Simulation summary

| crystal | case | method | remark | defect level (0/-1) above E$_{V}$ of 4H-SiC [eV] | E$_{C}$ − E(0/-1) for 4H-SiC [eV] | (0/-1) charge transition level above the VBM of amorphous SiO$_{2}$ [eV] | E$_{c}$ − E(0/-1), amorphous SiO$_{2}$ [eV] |
|---|---|---|---|---|---|---|---|
| H interstitial at SiO$_{2}$/4H-SiC interfaces on the two polar faces | 1.6 Å into the amorphous SiO2 from interface 1, the Si face, (0001), of 4H-SiC against SiO2, bonded to 1 O at charge +1, bonded to 1 Si at charge -1 | HSE06 | one site in one model; a metastable level; the H stays a proton, with its electrons on the stack's own atoms; its depth differs with its charge; this method missed its lab check | 1.82 | 1.32 | 4.07 | 3.41 |